r²SCAN+U predicts that MnOF (Imma) (at 600 K) has a frequency below which phonons contribute 50% of κ_L in 100 nm grains of 106 cm⁻¹ and a frequency below which phonons contribute 90% of κ_L in 100 nm grains of 416 cm⁻¹.
r²SCAN predicts that monoclinic AgCu2F6 (C2/m) (at 300 K) has a frequency below which phonons contribute 50% of κ_L in 100 nm grains of 58 cm⁻¹ and a frequency below which phonons contribute 90% of κ_L in 100 nm grains of 184 cm⁻¹.
r²SCAN predicts that tetragonal CaFeAsF (at 600 K) has a frequency below which phonons contribute 50% of κ_L in 100 nm grains of 88 cm⁻¹ and a frequency below which phonons contribute 90% of κ_L in 100 nm grains of 239 cm⁻¹.
r²SCAN gives hexagonal Dy3NiAlS7 (P6_3) (at 600 K) a frequency below which phonons contribute 50% of κ_L in 100 nm grains of 39 cm⁻¹ and a frequency below which phonons contribute 90% of κ_L in 100 nm grains of 100 cm⁻¹.
r²SCAN+rVV10 predicts that BaHBr (P4/nmm) (at 600 K) has a frequency below which phonons contribute 50% of κ_L in 100 nm grains of 57 cm⁻¹ and a frequency below which phonons contribute 90% of κ_L in 100 nm grains of 100 cm⁻¹.
r²SCAN predicts that Na4UO5 (I4/m) (at 300 K) has a frequency below which phonons contribute 50% of κ_L in 100 nm grains of 77 cm⁻¹ and a frequency below which phonons contribute 90% of κ_L in 100 nm grains of 445 cm⁻¹.
r²SCAN gives wurtsalt ZnZrN2 (at 600 K) a frequency below which phonons contribute 50% of κ_L in 100 nm grains of 133 cm⁻¹ and a frequency below which phonons contribute 90% of κ_L in 100 nm grains of 307 cm⁻¹.
r²SCAN+rVV10 gives orthorhombic SiSeS (Cmmm) (at 600 K) a frequency below which phonons contribute 50% of κ_L in 100 nm grains of 92 cm⁻¹ and a frequency below which phonons contribute 90% of κ_L in 100 nm grains of 379 cm⁻¹.